First-principles data

formula  symmetry  method  hole effective mass (harmonic mean over directions) [m_0]
Zn$_{2}$SnGeO$_{6}$  R3, No. 146  DFT (LDA)  2.392